compound & symmetry & case & functional & result \\
\hline
Zn4Sb5I & I-4 & - & r2SCAN+rVV10 & bulk modulus B 44 GPa \\
(001) Al$_{19}$Cu$_6$Se$_{32}$ surface & Cm, monoclinic & - & r²SCAN & surface formation energy 0.26 J/m^2 \\
ZrWC2 & P63/mmc & (10-10) surface & r²SCAN & surface formation energy 2.85 J/m^2 \\
(112) ordered Hf$_{0.25}$Zr$_{0.75}$O$_2$ surface & P$\bar{4}$2m, tetragonal & - & r²SCAN & surface formation energy 1.30 J/m^2 \\
GaInCaO$_4$ & Pnma, orthorhombic & - & r²SCAN & atomic volume 13.2 Å3/atom \\
Al$_2$CdSiAs$_4$ & I$\bar{4}$2m, tetragonal & - & r2SCAN+rVV10 & total magnetic moment per atom 0.00 μ_B/atom \\
Be$_2$SrN$_2$ & I4/mcm, tetragonal & - & HSE & ΔH$_f$ -1.10 eV/atom \\
Hg$_2$Pd$_6$Sb & Cmmm, orthorhombic & - & r²SCAN & total magnetic moment per atom 0.00 μ_B/atom \\